Simulation summary

SevenNet-0 (machine-learned potential) gives BaPbTi2O6 (Fm-3m) a ΔH_f of -2.73 eV atom⁻¹.

SevenNet-0 (machine-learned potential) predicts that hexagonal Mg10 Pb1 Zn1 (P6̄2m) (+0.75% biaxial strain in the (0001) plane) has a mean atomic volume of 22.8 Å3/atom.